At the RPBE level, the FeCo₄ (310) surface (No. 87) (remark: on (310), next to Co and Fe) shows a DFT-RPBE N₂ dissociation barrier starting from the gas-phase molecule of 1.56 eV, a DFT-RPBE N₂ dissociation barrier relative to the adsorbed molecule of 1.70 eV, an E_TS for N₂ dissociation in RPBE of 1.56 eV and an E_ads(dissociated N₂, adjacent fragments, RPBE) of 0.03 eV. At the RPBE level, the HfMn₃ (101̄0) surface (No. 156) (remark: on the HfMn2 side of (10−10), nearest to Mn) shows a DFT-RPBE N₂ dissociation barrier starting from the gas-phase molecule of 0.04 eV.